{"compound": "O2Si", "space_group": "Pna21", "system": "(100)-oriented surface, 10.2 Å thick", "observed": "O2Si (phase not stated): electron affinity 0.9 eV", "method": "HSE06@PBE", "conduction band minimum below the vacuum level [eV]": 4.00}
{"compound": "hawleyite (CdS)", "system": "(110)-oriented surface, 8.4 Å thick", "observed": "CdS (P63mc): electron affinity 4.5 eV (n-type)", "method": "LDA", "conduction band minimum below the vacuum level [eV]": 4.27}
{"compound": "N2SiZn", "space_group": "P3m1", "system": "(11-20)-oriented surface, 7.6 Å thick", "method": "PBEsol", "conduction band minimum below the vacuum level [eV]": 4.13}
{"compound": "monoclinic O2Zr", "space_group": "P21/c", "system": "(010)-oriented surface, 7.8 Å thick", "observed": "O2Zr (phase not stated): electron affinity 2.5 eV", "method": "LDA", "conduction band minimum below the vacuum level [eV]": 1.79}
{"compound": "MgCdTe2", "space_group": "P3m1", "system": "(11-20) surface, 4.6 Å film", "method": "PBE", "conduction band minimum below the vacuum level [eV]": 3.26}
{"compound": "InGaAlAs3", "space_group": "Imm2", "system": "(010) surface, 6.2 Å film", "method": "HSE06@PBE", "conduction band minimum below the vacuum level [eV]": 4.58}
{"compound": "F4V", "system": "O_F center (1-fold site) in a sheet, x_O = 12.5%", "method": "r²SCAN", "conduction band minimum below the vacuum level [eV]": 7.44}
{"compound": "Sb2SnTe4", "space_group": "R-3m", "system": "nanosheet, 2-layer slab", "method": "TPSS", "conduction band minimum below the vacuum level [eV]": 4.29}
{"compound": "AlN", "system": "nanosheet", "method": "LDA", "conduction band minimum below the vacuum level [eV]": 2.64}
{"compound": "ILi", "system": "(110)-cut slab, roughly 11 angstroms thick", "method": "HSE06@PBE", "conduction band minimum below the vacuum level [eV]": 1.94}
{"compound": "SnSi3", "space_group": "R3m", "system": "(11-20) surface, 6.1 Å film, hydrogen-capped", "method": "r²SCAN", "conduction band minimum below the vacuum level [eV]": 3.31}
{"compound": "Pb2STe", "space_group": "R-3m", "system": "(11-20) surface, 8.7 Å film", "method": "r²SCAN", "conduction band minimum below the vacuum level [eV]": 3.49}
{"compound": "bridgmanite (MgSiO3)", "space_group": "Pnma", "system": "(001) surface, 9.5 Å film", "method": "LDA", "conduction band minimum below the vacuum level [eV]": 3.40}
{"compound": "InBr", "space_group": "Cmcm", "system": "sheet, 3 layers", "method": "rev-vdW-DF2", "conduction band minimum below the vacuum level [eV]": 3.34}
{"compound": "In3GaAlAs5", "space_group": "R3m", "system": "(11-20) surface, 6.3 Å film", "method": "PBE", "conduction band minimum below the vacuum level [eV]": 4.50}
{"compound": "HfSe8Zr3", "space_group": "P-3m1", "system": "nanosheet, 3-layer slab", "method": "LDA", "conduction band minimum below the vacuum level [eV]": 5.53}
{"compound": "MgO2Zn", "space_group": "P3m1", "system": "(11-20)-oriented surface, 8.2 Å thick", "method": "PBE", "conduction band minimum below the vacuum level [eV]": 3.33}
{"compound": "As2Ga3N", "space_group": "Imm2", "system": "(100)-oriented surface, 3.7 Å thick", "method": "PW91", "conduction band minimum below the vacuum level [eV]": 3.34}
{"compound": "As3H5O10", "space_group": "P-1", "system": "nanosheet, 1L nanosheet", "method": "HSE06@PBE", "conduction band minimum below the vacuum level [eV]": 3.89}
{"compound": "wurtzite GaAs", "space_group": "P63mc", "system": "(10-10) surface, 13.8 Å film", "observed": "GaAs (cubic, F-43m): electron affinity 4.07 eV", "method": "PBE", "conduction band minimum below the vacuum level [eV]": 3.92}
{"compound": "Pb2Se2SnTe", "space_group": "Imm2", "system": "(100)-oriented surface, 4.4 Å thick", "method": "HSE06", "conduction band minimum below the vacuum level [eV]": 3.29}
{"compound": "As2Ga2InP", "space_group": "I-4m2", "system": "(100)-oriented surface, 6.1 Å thick", "method": "PBEsol", "conduction band minimum below the vacuum level [eV]": 4.89}
{"compound": "rock-salt PbTe", "space_group": "Fm-3m", "system": "(001) surface, 16.1 Å film", "observed": "PbTe (Fm-3m): electron affinity 4.6 eV", "method": "PBE", "conduction band minimum below the vacuum level [eV]": 3.84}
{"compound": "Hg2SSe", "space_group": "P3m1", "system": "(11-20)-oriented surface, 8.5 Å thick", "method": "PBEsol", "conduction band minimum below the vacuum level [eV]": 4.71}